We ran DFT (PBEsol) on Ge_Ga (site 4 of 7) in AlGa7P2Sb6 (Cm) (1 of 21 replaced) (remark: doubtful) and found that its total spin moment ms of the cell is 0.909 Bohr magnetons. We ran DFT (r2SCAN) on neutral V_N in C2Mo3N2Ti5 (C2) (supercell of 36 atoms) and found that its DOS within ~0.4 eV of EF is 0.623 states/eV per atom. When Mn_Ru in C2CaRhRu (I-4m2) (1 of 5 replaced) is calculated with r²SCAN-L (remark: doubtful: it includes the strain energy of another functional's geometry), the energy of substitution is -0.4 eV. When Sn_As (site 4 of 4) in As4Ga7NP2 (P1) (1 of 8 replaced) is calculated with hybrid DFT (HSE06), the theoretical E_LUMO − E_HOMO is 0.000 eV. When a sheet of Zr2SSeTe2 (Pm) (2 layers) is calculated with N12, the DOS within ~0.2 eV of EF is 0.195 states/eV per atom. We ran TASK on the (001) facet of ullmannite-type IrSbSe (P213) (6.2-Å-thick slab) and found that its electron affinity (EA) is 4.2 eV. We ran DFT (LDA) on the (100) facet of CdHg2Te3 (I-4m2) (9.2-Å-thick slab) (remark: doubtful: it includes the strain energy of another functional's geometry) and found that its surface energy is 0.3 J/m². When neutral V_Al (site 3 of 3) in Al5In2Sb7 (I-4m2) (28-atom supercell, elemental reference states) is calculated with SOGGA, the defect formation enthalpy ΔHf is 2.1 eV. When the (110) facet of F6K2NaZn (Fm-3m) (8.8-Å-thick slab) is calculated with DFT (PBEsol), the surface energy is 0.4 J/m². We ran DFT (PBEsol) on AuIn2Ni (P-3m1) and found that its volume per atom is 19 Å³ per atom. When the (110) facet of PdRhSc2 (P4/mmm) (4.5-Å-thick slab) is calculated with DFT (r2SCAN), the theoretical electronic band gap is 0.0 eV. When the (100) surface of LaPdSb2 (P4/nmm) (8.9 Å film) is calculated with HSEsol, the theoretical electronic band gap is 0.0 eV.